First-principles data

When Sr$_{2}$YCr$_{3}$O$_{8}$ (strontium yttrium chromium oxide) (space group P4/mmm) is calculated with PBE+U, the heat of formation is -2.82 eV/atom.

We ran PET-OMat-S (machine-learned potential) on TiWO5 (space group Amm2) (-1.5% biaxial strain in the (100) plane) and found that its elastic strain energy is 9.181 meV atom⁻¹ and its ⟨σ$_{∥}$⟩ (tension positive) is -7.592 GPa.

When ZrNiSi$_{2}$ (zirconium nickel silicide) (space group Pmn2$_{1}$) (+3% uniaxial deformation along [001], cell otherwise fixed) is calculated with DFT (PBE), the calculated band-gap energy is 0.00 eV.

We ran PET-OMat-S (machine-learned potential) on CdZnS2 (space group P3m1) (-2.4% uniaxial strain along [1-100]) and found that its volume is 22.9 Å^3/atom.